DFT results

At the r²SCAN+rVV10 level, MnTi2Te6 (C2/m, #12) shows a DOS at E_F of 0.34 per eV per atom.
At the DFT (r2SCAN) level, BiO2 (R3m) shows a DOS at E_F of 0.15 per eV per atom.
At the DFT (r2SCAN) level, CePd2Al (Pnma, #62) shows a DOS at E_F of 0.67 per eV per atom.
According to DFT (r2SCAN), CrPt3Cu2 (Cmmm, #65) has a DOS at E_F of 0.65 per eV per atom.
At the DFT (r2SCAN) level, Ce2SnO2 (I4/mmm, #139) shows a DOS at E_F of 0.46 per eV per atom.
According to DFT (r2SCAN), Hf3NbAl2C2 (P3m1) has a DOS at E_F of 0.30 per eV per atom.
At the DFT (r2SCAN) level, RhPd2Sn4 (C2/m, #12) shows a DOS at E_F of 0.33 per eV per atom.
According to DFT (r2SCAN), scandium monosulphide (P6_3/mmc, #194) has a DOS at E_F of 0.54 per eV per atom.
According to DFT (r2SCAN), Rh2SiSb (Pmc21) has a DOS at E_F of 0.15 per eV per atom.
According to DFT (r2SCAN), Pd4CuTe (Cmcm) has a DOS at E_F of 0.62 per eV per atom.
At the DFT (r2SCAN) level, ZrPtAl5 (P4/mmm, #123) shows a DOS at E_F of 0.31 per eV per atom.
At the DFT (r2SCAN) level, Au13Ga2 (P-1, #2) shows a DOS at E_F of 0.29 per eV per atom.
At the DFT (r2SCAN) level, Pt2NbGa (P6_3/mmc, #194) shows a DOS at E_F of 0.65 per eV per atom.
According to DFT (r2SCAN), SrCaPdGa (Amm2, #38) has a DOS at E_F of 0.57 per eV per atom.
According to DFT (r2SCAN), VMnRu (P3m1) has a DOS at E_F of 0.58 per eV per atom.
At the DFT (r2SCAN) level, Pd3Au4Zn4 (Immm, #71) shows a DOS at E_F of 0.27 per eV per atom.
According to DFT (r2SCAN), SrMgAu2Sn (I-4m2, #119) has a DOS at E_F of 0.56 per eV per atom.
At the r²SCAN+rVV10 level, Y4Sb2PSe (P2/m) shows a DOS at E_F of 0.23 per eV per atom.
At the DFT (r2SCAN) level, V4GaSnC2 (P-6m2, #187) shows a DOS at E_F of 0.59 per eV per atom.
According to DFT (r2SCAN), La2IrCuSn4 (Amm2, #38) has a DOS at E_F of 0.37 per eV per atom.
According to DFT (r2SCAN), Zn2Pt2O7 (Fd-3m, #227) has a DOS at E_F of 0.57 per eV per atom.
According to DFT (r2SCAN), FeCo6Ni5 (Immm, #71) has a DOS at E_F of 0.85 per eV per atom.
At the DFT (r2SCAN) level, ordered Mg7In0.5Ga0.5 (P4/mmm, #123) shows a DOS at E_F of 0.40 per eV per atom.
According to DFT (r2SCAN), VPd6Au5 (Immm) has a DOS at E_F of 0.41 per eV per atom.
According to DFT (r2SCAN), Y2RuAg (P4/mmm, #123) has a DOS at E_F of 0.53 per eV per atom.
At the DFT (r2SCAN) level, LaCm2N3 (C2/m, #12) shows a DOS at E_F of 0.070 per eV per atom.
According to DFT (r2SCAN), ZrGaAl6 (Cmmm, #65) has a DOS at E_F of 0.37 per eV per atom.
According to r²SCAN+rVV10, BaHgPuTe3 (P2_1/m, #11) has a DOS at E_F of 0.20 per eV per atom.
At the DFT (r2SCAN) level, La5Co2Cu (I4/mcm, #140) shows a DOS at E_F of 0.95 per eV per atom.
According to DFT (r2SCAN), CrRuRh6 (P4/mmm, #123) has a DOS at E_F of 0.93 per eV per atom.
At the r²SCAN+rVV10 level, BaLa2Te3 (Immm) shows a DOS at E_F of 0.52 per eV per atom.
According to DFT (r2SCAN), ScRh2Ge (P4/mmm, #123) has a DOS at E_F of 0.35 per eV per atom.